WMoS2Se2 (P-6m2) | DFT (PBEsol) | harmonic average of the effective mass of holes over crystal directions 0.716 m₀
ordered Zr0.75Ti0.25S2, 2D form | r2SCAN meta-GGA | harmonic average of the effective mass of holes over crystal directions 0.254 m₀
ScGe2SbS5 (P3m1), +2% biaxial strain in the (0001) plane, other dimensions held | rev-vdW-DF2 (remark: doubtful) | harmonic average of the effective mass of holes over crystal directions 0.566 m₀
ScAlSi2O7 (C2), +1.5% biaxial strain in the (100) plane | GLLB-SC (remark: doubtful) | harmonic average of the effective mass of holes over crystal directions 3.163 m₀
SrPbTi2O6 (P4/mmm), +2.4% biaxial strain in the (001) plane | RPBE (remark: doubtful) | harmonic average of the effective mass of holes over crystal directions 1.721 m₀
defect chalcopyrite ZnGa2S4 (I-4) | DFT-LDA | harmonic average of the effective mass of holes over crystal directions 0.390 m₀
Bi5SbTe9, sheet, -0.5% biaxial strain in its plane | PBEsol+D3(BJ) | harmonic average of the effective mass of holes over crystal directions 1.533 m₀
Sc2BiAlO6 (R3) | r2SCAN meta-GGA | harmonic average of the effective mass of holes over crystal directions 1.935 m₀
RbLaHfZrO6 (Cm), +1.5% shear strain between [010] and [001] | DFT (PBE) | harmonic average of the effective mass of holes over crystal directions 1.422 m₀ | strain energy 0.756 meV atom⁻¹ | tangential stress 1.121 GPa
Al3GaAs4 (R3m) | DFT (PBE) | harmonic average of the effective mass of holes over crystal directions 0.176 m₀
MgSiP2 (Pna21) | AM05 | harmonic average of the effective mass of holes over crystal directions 0.452 m₀
Pb2ZrTiO6 (Imm2) | DFT-LDA (remark: doubtful: the cell's symmetry or starting geometry may have kept it from a lower structure) | harmonic average of the effective mass of holes over crystal directions 0.512 m₀
La2YAl3O9 (P-3m1) | r2SCAN meta-GGA | harmonic average of the effective mass of holes over crystal directions 0.861 m₀
TaVO5 (P2_1/m), -3% biaxial strain in the (010) plane | DFT (PBEsol) | harmonic average of the effective mass of holes over crystal directions 2.087 m₀ | strain energy 26.18 meV atom⁻¹ | mean in-plane normal stress in the tension-positive convention -11.33 GPa
Ge2SeTe, sheet, +6% biaxial strain in its plane | DFT-LDA | harmonic average of the effective mass of holes over crystal directions 0.352 m₀ | strain energy 56.05 meV atom⁻¹ | avg. in-plane σ2D (tension > 0) 6.147 N/m
ordered ZnS0.2Te0.8 (R3m), +2.4% biaxial strain in the (0001) plane, other dimensions held | DFT (PBEsol) | harmonic average of the effective mass of holes over crystal directions 0.189 m₀ | strain energy 10.73 meV atom⁻¹ | mean in-plane normal stress in the tension-positive convention 2.736 GPa
ordered Ge0.25Si0.75O2 (C2/m) | PBE+D3(BJ) | harmonic average of the effective mass of holes over crystal directions 1.276 m₀
ZrWO5 (Pm) | DFT (PBEsol) | harmonic average of the effective mass of holes over crystal directions 1.969 m₀
CuBiSeCl2 (Cmcm) | r2SCAN+D3(BJ) (remark: doubtful) | harmonic average of the effective mass of holes over crystal directions 1.137 m₀
HfGeO4 (R-3m) | r2SCAN meta-GGA | harmonic average of the effective mass of holes over crystal directions 0.959 m₀
KNbWO6 (Imma) | DFT (PBEsol) (remark: doubtful) | harmonic average of the effective mass of holes over crystal directions 1.530 m₀
MnZn4S5 (P6_3mc) | DFT (PBE) | harmonic average of the effective mass of holes over crystal directions 0.691 m₀ | largest on-site spin moment 4.194 Bohr magnetons | ΔE relative to the P3m1 ordered structure (20% unlike pairs) -0.382 meV atom⁻¹
MnGeO3 ilmenite, +2% uniaxial strain along [0001], other dimensions held | DFT (PBEsol) (remark: doubtful) | harmonic average of the effective mass of holes over crystal directions 2.400 m₀
Ca2SbBr (P-6m2) | DFT (PBE) | harmonic average of the effective mass of holes over crystal directions 0.781 m₀